Simulation summary

PET-MAD-S 1.6 (machine-learned potential) gives a neutral vacant fluorine site in TcCs2F6 [P-3m1, trigonal] (27-atom supercell, elemental reference states) a defect formation energy of 4.64 eV.
r2SCAN+D3(BJ)-ATM predicts that a sheet of ZrS2I2 [P-1, triclinic] (2 monolayers) has an E_vac − E_VBM of 6.22 eV.
DFT (r2SCAN) predicts that silver on the magnesium site (next to 6 Mg, 4 Sr and 2 Zn) in ZnMg4Sr [Pmma, orthorhombic] (1 out of 16) has a substitution energy E_sub of 0.01 eV.
DFT (PBEsol) predicts that NiPd3 [I4/mmm, tetragonal] has a computed band-gap energy of 0.00 eV.
hybrid DFT (HSE06) predicts that the (10-10) facet of Ga3ZnSc3Ge2 [P-62m, hexagonal] (slab thickness = 17.6 Å) has a work function φ of 3.41 eV.
DFT (LDA) predicts that a neutral vacant oxygen site (site 1 of 2) in Zr8C4O3 [C2/m, monoclinic] (30-atom simulation cell) has a DOS within ~0.4 eV of EF of 0.344 states/eV per atom.
MGGAC predicts that a sheet of Pt2Hf2S3Se5 [Cm, monoclinic] (thickness 1 layer) has a computed direct band gap of 1.417 eV.
DFT (PBEsol) gives silicon on the gallium site in Ga2IrCr [Fm-3m, cubic] (1 out of 16) a substitution energy E_sub of 0.00 eV.
DFT (r2SCAN) predicts that the (100) facet of InCu2LaGe [P4/nmm, tetragonal] (slab thickness = 8.5 Å) has a mean NN distance of 2.605 Å, a film thickness measured between the outermost atomic centers of 6.773 Å and a shortest interatomic distance of 2.372 Å.
MS1 predicts that Ir3SeSTe4 [Cm] has a DOS within ~0.4 eV of EF of 0.202 states/eV per atom.
PET-OMat-S (machine-learned potential) gives magnesium on the aluminum site in AlMn2B2 MAB phase (1 out of 5) a substitution energy E_sub of 1.03 eV.
HISS predicts that the (010) facet of Sn2STe [Pmc2_1, orthorhombic] (slab thickness = 13.8 Å) has a conduction band minimum below the vacuum level of 4.13 eV.
HISS gives the (11-20) facet of Al2B3P4As [R3m, rhombohedral] (slab thickness = 6.9 Å) a conduction band minimum below the vacuum level of 4.33 eV.
PET-OMat-S (machine-learned potential) predicts that SnCu2MgSe4 [Pmn2_1, orthorhombic] has a bulk modulus K of 53 GPa.
DFT (r2SCAN) predicts that GaNi2S3 [Cc, monoclinic] has a volume per atom of 17.0 A^3/atom.
DFT (r2SCAN) predicts that a (101) film of Ga2PdSc3 (approx. thickness: 9 Å, orientation: {310} (parent cubic basis), substitution: Pb for outermost Ga) has a work function φ of 3.60 eV.
DFT (PBEsol) predicts that a neutral vacant sulfur site (site 1 of 4) in PtSn3S4Se4 [Pm, monoclinic] (24-atom supercell, elemental reference states) (remark: doubtful: it includes the strain energy of another functional's geometry) has a defect formation energy of 1.28 eV.
DFT (LDA) predicts that the (110) facet of CdSbO2Cl [P2_1/m, monoclinic] (slab thickness = 9.9 Å) has an E_vac − E_VBM of 6.63 eV.
DFT (PBEsol) predicts that MnCsBr3 [P6_3/mmc, hexagonal] (remark: not the ground state) has a maximum local spin moment of 4.369 Bohr magnetons, an E_MAE (easy axis > 0) of -0.027 meV/atom, a magnetocrystalline anisotropy constant K (K > 0 for an easy axis) of -0.139 MJ/m³ and an orbital contribution to the magnetic moment of the most magnetic element of 0.012 Bohr magnetons. Measurements on MnCsBr3 (P63/mmc) find an ordered moment of 3.5 μB (CsNiCl3 type, for Mn, 4.5 K).
hybrid DFT (HSE06) predicts that the (010) facet of IrY2Si [Amm2, orthorhombic] (slab thickness = 10.3 Å) has a DOS within ~0.2 eV of EF of 0.551 states/eV per atom.
rev-vdW-DF2 gives antimony on the selenium site in PtHfS2Se2 [P-3m1, trigonal] (1 out of 8) a substitution energy E_sub of 0.86 eV.
hybrid DFT (HSE06) gives the (110) facet of Cu2Au3 [I4/mmm, tetragonal] (slab thickness = 4.0 Å) a work function φ of 5.04 eV.
BEEF-vdW predicts that Mn4RhAu3Sb4 [P-43m] has a volume per atom of 22.1 A^3/atom.
DFT (r2SCAN) gives calcium on the yttrium site (site 2 of 2) in PtYAs [P6_3/mmc, hexagonal] (x_Ca = 25%) a unit-cell edge length a of 4.256 Å, a c-axis lattice parameter of 15.69 Å, a mean dopant-site bond length (CN = 12) of 3.208 Å and a volume change per atom of 1.585 %.